Calculated properties

orthorhombic Lu2CuN3 (Immm) was studied in HSE06, where its calculated E_g equals 0.0 eV.